DFT results

| formula | symmetry | system | theory | mean outward NN displacement Δr around the defect [angstrom] | maximum atomic displacement in the host lattice [angstrom] |
|---|---|---|---|---|---|
| TaV2Ru intermetallic | F-43m, #216 | neutral vacant vanadium site (next to 4 Ru and 4 V), 32-atom cell | r2SCAN | 0.001 | 0.047 |
| AuCu5Ga2 intermetallic | I4/mmm, #139 | neutral Ga-on-Cu antisite defect (next to 8 Cu and 4 Ga), 32-atom cell | r2SCAN | 0.032 | 0.085 |
| Ag3Al | P4/mmm | neutral Ag vacancy (site 3 of 4), 32-atom cell | r2SCAN | -0.049 | 0.127 |
| Ca5Si2Bi | Fmmm | neutral Bi-on-Ca antisite (9-fold site), 32-atom cell | r2SCAN | -0.006 | 0.313 |
| wurtz-stannite AgCd2GaSe4 | - | neutral vacant Se site (site 2 of 3), 32-atom cell | r2SCAN | -0.576 | 1.413 |
| Sc2CS | R-3m | neutral Sc vacancy, 28-atom cell | r2SCAN | 0.100 | 0.172 |
| TiMoAlC (titanium molybdenum aluminum carbide) | P63mc, #186 | neutral C-on-Al antisite defect, 32-atom cell | r2SCAN | -0.057 | 0.145 |
| Ni9InSn2 | P4/mmm | neutral Sn vacancy, 48-atom cell | r2SCAN | -0.105 | 0.120 |
| Y2Sc4AlN7 | R-3m | neutral N vacancy (site 2 of 4), 42-atom cell | r2SCAN | 0.103 | 0.104 |
| manganese(IV) chloride | C2/c, #15 | neutral vacant Mn site, 30-atom cell | r2SCAN+rVV10 | -0.026 | 1.802 |
| Mn2FeGa intermetallic | Fm-3m, #225 | neutral vacant Ga site, 32-atom cell | PBEsol | -0.227 | 0.227 |
| CrIr2 | P-62m | neutral Ir vacancy (12-fold site), 27-atom cell | r2SCAN | -0.038 | 0.096 |
| TaNi14Zn intermetallic | P4/mmm, #123 | neutral Ta-on-Ni antisite defect (site 2 of 5), 32-atom cell | PBEsol | 0.040 | 0.044 |
| Pb6Se5Te | C2/m, #12 | neutral Se-on-Pb antisite defect (site 1 of 2), 36-atom cell | r2SCAN | 0.053 | 0.371 |
| Ti6MoCu intermetallic | I4/mmm, #139 | neutral vacant Cu site, 32-atom cell | r2SCAN | -0.086 | 0.112 |
| Pd15AuIn4 intermetallic | P4/mmm, #123 | neutral Au-on-In antisite defect (site 2 of 2), 40-atom cell | r2SCAN | -0.002 | 0.017 |